Computed values

Compound; Functional; Remark; Migration barrier of the pair of substitutional Si and a vacancy on Ru sites (along [1-210]) [eV]; Migration barrier of the pair of substitutional Si and a vacancy on Ru sites (along [10-1-4]) [eV]
Si diffusion along the (20-21)[1-210] symmetric tilt grain boundary in hcp Ru; RPBE; the same calculation in r2SCAN missed its lab check; 1.15; 2.31